DFT results

HSE06+D3 gives LaGaTe2 in P21/m a net moment of 0.0 μB/atom.

r2SCAN meta-GGA gives Ba₂NbVO₆ in I4/mmm, No. 139 a net moment of 0.0 μB/atom.

r2SCAN meta-GGA predicts that Ce2Ni3Si5 in Ibam has a net moment of 0.0 μB/atom.

r2SCAN meta-GGA gives HfCrGe in P-62m a net moment of 0.7 μB/atom.

r2SCAN meta-GGA gives MnCoAl2 in P4/mmm a net moment of 0.6 μB/atom.

r2SCAN meta-GGA gives Th₆MnHg₂ in P6̄2m, No. 189 a net moment of 0.2 μB/atom.

r²SCANh predicts that TiBe₈Sn₇As₁₆ in I4̄, No. 82 has a net moment of 0.0 μB/atom.

r²SCANh predicts that ordered Ba₂Sn₀.₈₇₅Ge₀.₁₂₅O₄ in C2/m, No. 12 has a net moment of 0.0 μB/atom.